At the r²SCAN level, Sn_Al in MgCu2-type CaAl2 (1 in every 16 substituted) shows a density of states within about 0.4 eV of the Fermi energy of 0.446 states/eV per atom.

At the PBEsol level, Pd substituting for Pt (site 2 of 8) in Pt2GeSi [Pm] (1 in 16) shows a density of states within about 0.4 eV of the Fermi energy of 0.261 states/eV per atom.

At the r2SCAN+SOC level, Ag_W in Mo2 Si4 W1 Zr1 [Pmm2] (1 in every 4 substituted) shows a density of states within about 0.4 eV of the Fermi energy of 0.458 states/eV per atom.

At the LDA level, ordered SnS1.5Te0.25Se0.25 [Pm] shows a density of states within about 0.4 eV of the Fermi energy of 0.135 states/eV per atom and an enthalpy of mixing ΔH_mix from the Pmc21 end members Sn2S3Se and Sn2S3Te of 0.864 meV/atom.

At the PBE level, AuPd3In [Cm] shows a density of states within about 0.4 eV of the Fermi energy of 0.590 states/eV per atom.

According to r²SCAN, NiAs-type CrTe has a density of states within about 0.4 eV of the Fermi energy of 0.452 states/eV per atom, a spin polarization around the Fermi energy of 53.79 % and a largest atomic spin magnetic moment of 3.673 μB. Experimentally, CrTe (P63/mmc) has an ordered moment of 2.45 μB (NiAs type, for Cr).

At the WC level, rock-salt TiN [Fm-3m] shows a density of states within about 0.4 eV of the Fermi energy of 0.404 states/eV per atom.

At the PBEsol level, Hf1 Re2 [P6_3/mmc] shows a density of states within about 0.4 eV of the Fermi energy of 0.849 states/eV per atom.

According to r²SCAN, C3 Ge3 Si5 Sn1 [P1] has a density of states within about 0.4 eV of the Fermi energy of 0.087 states/eV per atom.

According to r²SCAN, Fe_Ru in Co1 Ni1 Ru2 [Pmmm] (25% Fe substitution) has a density of states within about 0.4 eV of the Fermi energy of 1.056 states/eV per atom, a spin polarization around the Fermi energy of -1.31 %, a net spin magnetization integrated over the cell of 9.656 μB and a largest atomic spin magnetic moment of 3.148 μB.

At the rSCAN level, Sn_Ga in Ga1 In2 Te3 [P-3m1] (1 in every 4 substituted) shows a density of states within about 0.4 eV of the Fermi energy of 0.424 states/eV per atom.

According to PBEsol, PtCuAsS2 [Cmc21] (remark: doubtful: the average over energy may be far from the value at the Fermi level itself, and can even change the other way) has a density of states within about 0.4 eV of the Fermi energy of 0.209 states/eV per atom.